First-principles data

B8 AlAs by r²SCAN => density of states within about 0.2 eV of the Fermi level 0.161 states/eV per atom, mean Fermi velocity 7.124 10⁵ m/s
Mg2BC2 (I4/mmm) by optB86b-vdW => density of states within about 0.2 eV of the Fermi level 0.195 states/eV per atom
RuCo2Ag (P3m1), at 6 GPa by r²SCAN => density of states within about 0.2 eV of the Fermi level 0.746 states/eV per atom, mean Fermi velocity 3.642 10⁵ m/s, spin polarisation near the Fermi level -24.91 %, largest spin moment on one atom 1.966 μB
MoP2 (Cmc21), shear strain of +6.75% between the [001] and [010] directions by SOGGA11 => density of states within about 0.2 eV of the Fermi level 0.181 states/eV per atom, energy relative to the unstrained cell 30.88 meV/atom, shear stress 9.838 GPa
SrCa3Li2 (P4mm) by r2SCAN+SOC => density of states within about 0.2 eV of the Fermi level 0.955 states/eV per atom
Ca2RhNiZn (Imm2), at 3 GPa by PBEsol => density of states within about 0.2 eV of the Fermi level 0.434 states/eV per atom
RuIrGe2 (P4/mmm), on the lattice of RuNiGe2 by LDA => density of states within about 0.2 eV of the Fermi level 0.612 states/eV per atom, mean Fermi velocity 4.042 10⁵ m/s
In3Te4 (R-3m), +1.5% uniaxial strain along [1-100] by BEEF-vdW => density of states within about 0.2 eV of the Fermi level 0.250 states/eV per atom, energy relative to the unstrained cell 1.017 meV/atom, uniaxial stress, positive in tension 0.621 GPa
MgAgSn2 (P4/mmm) by r²SCAN => density of states within about 0.2 eV of the Fermi level 0.329 states/eV per atom, mean Fermi velocity 11.03 10⁵ m/s, Drude plasma energy (mean over directions) 8.315 eV, Drude plasma energy (in the basal plane) 8.620 eV, Drude plasma energy (along c) 7.668 eV, resistivity times mean free path, ρλ (mean over directions) 9.514 10⁻¹⁶ Ω m²
Hf2W (I4/mmm) by PBEsol => density of states within about 0.2 eV of the Fermi level 1.423 states/eV per atom, mean Fermi velocity 3.414 10⁵ m/s
YAgSi (P63mc), with the lattice vectors of YAgGe by r²SCAN => density of states within about 0.2 eV of the Fermi level 0.127 states/eV per atom, Drude plasma energy (mean over directions) 1.515 eV, Drude plasma energy (in the basal plane) 1.708 eV, Drude plasma energy (along c) 1.025 eV, resistivity times mean free path, ρλ (mean over directions) 99.04 10⁻¹⁶ Ω m², resistivity times mean free path, ρλ (in the basal plane) 80.73 10⁻¹⁶ Ω m²
YZnIn2 (P4/mmm) by PBEsol => density of states within about 0.2 eV of the Fermi level 0.306 states/eV per atom, mean Fermi velocity 8.586 10⁵ m/s, shear modulus (Hill average) 45.45 GPa, Young's modulus (Hill average) 111.8 GPa, elastic constant C11 119.6 GPa, elastic constant C12 42.18 GPa
MnP-type NiSi, +2.25% [010] uniaxial strain by rev-vdW-DF2 => density of states within about 0.2 eV of the Fermi level 0.260 states/eV per atom, energy relative to the unstrained cell 2.434 meV/atom, uniaxial stress, positive in tension 3.073 GPa
Ti2GeN (R-3m) by r²SCAN => density of states within about 0.2 eV of the Fermi level 0.614 states/eV per atom, mean Fermi velocity 4.159 10⁵ m/s
Zr3MnO (Pm-3m) by LDA => density of states within about 0.2 eV of the Fermi level 0.909 states/eV per atom, spin polarisation near the Fermi level -13.95 %, largest spin moment on one atom 3.173 μB
MnCrB2 (Amm2), with the lattice vectors of WCrB2 by TPSS => density of states within about 0.2 eV of the Fermi level 0.613 states/eV per atom, mean Fermi velocity 2.281 10⁵ m/s, spin polarisation near the Fermi level 30.40 %, largest spin moment on one atom 2.500 μB
Co2PtNi (I4/mmm) by r²SCAN => density of states within about 0.2 eV of the Fermi level 0.711 states/eV per atom, mean Fermi velocity 4.415 10⁵ m/s, spin polarisation near the Fermi level -61.19 %, largest spin moment on one atom 2.071 μB
CrB (Cmcm), +1.5% shear strain between [001] and [010] by r2SCAN-L => density of states within about 0.2 eV of the Fermi level 0.670 states/eV per atom, mean Fermi velocity 3.297 10⁵ m/s, energy relative to the unstrained cell 1.274 meV/atom, shear stress 3.323 GPa
beta-Cr2N (P-31m) by LDA => density of states within about 0.2 eV of the Fermi level 1.016 states/eV per atom
AuSn2 (Pnnm), +4.5% biaxial strain in the (010) plane by HSE06 => density of states within about 0.2 eV of the Fermi level 0.368 states/eV per atom, mean in-plane stress, positive in tension 2.141 GPa
Nb3Pt2 (I4/mmm) by r2SCAN-L => density of states within about 0.2 eV of the Fermi level 0.740 states/eV per atom
δ-Al3Ni2 (P-3m1) by HSE06 => density of states within about 0.2 eV of the Fermi level 0.205 states/eV per atom
Au3Cu5 (Cmmm), P = 6 GPa by rev-vdW-DF2 => density of states within about 0.2 eV of the Fermi level 0.285 states/eV per atom
Hf3ZrCN3 (Pmmm) by r²SCAN => density of states within about 0.2 eV of the Fermi level 0.285 states/eV per atom
Zr3V3N4 (R32) by SG4 => density of states within about 0.2 eV of the Fermi level 0.588 states/eV per atom
La2Rh4NiPdB2 (I4/mmm), -3% uniaxial strain along [001] by SCAN+rVV10 => density of states within about 0.2 eV of the Fermi level 0.131 states/eV per atom
Si2Sn (P4/nmm) by LDA => density of states within about 0.2 eV of the Fermi level 0.317 states/eV per atom
PtGe (R-3m) by optB88-vdW => density of states within about 0.2 eV of the Fermi level 0.342 states/eV per atom, mean Fermi velocity 10.15 10⁵ m/s
Lu2AsBi (R-3m), -1.2% biaxial strain in the (0001) plane by WC => density of states within about 0.2 eV of the Fermi level 0.194 states/eV per atom, mean Fermi velocity 6.900 10⁵ m/s
Ag2Pt5 (I4/mmm) by r²SCAN => density of states within about 0.2 eV of the Fermi level 1.136 states/eV per atom
VW2CN2 (C2), P = 5 GPa by HSE06 => density of states within about 0.2 eV of the Fermi level 0.277 states/eV per atom
Pt3Zn5 (Cmmm) by PBEsol => density of states within about 0.2 eV of the Fermi level 0.244 states/eV per atom, shear modulus (Hill average) 61.98 GPa, Young's modulus (Hill average) 166.3 GPa, Poisson's ratio (Hill average) 0.341, longitudinal speed of sound in a polycrystal 4.354 km/s, transverse speed of sound in a polycrystal 2.137 km/s